crystal	system	theory	remark	leaving-group distance d(Al–O_lg) at the attacked Al [Å]	distance from the molecule-derived Cl to the attacked Al site [Å]	Cl–H distance (Cl from the molecule, H the transferred atom) [Å]	distance between the leaving O and the transferred H [Å]
HfAl₂O₅ with an amorphous structure	reaction Al-O + HCl → Al-Cl + H-O of one molecule with one Al-O bond, in the product state after cleavage of one typical Al–O bond (length 1.68 Å, Al–O–Al angle 139°, Al center bound to 4 O, departing O to 2 Al)	r²SCAN+rVV10	a learned potential made the glass; other bonds change too; the molecule falls apart with no barrier; the attacked bond doesn't fully break	1.78	2.45	3.34	1.01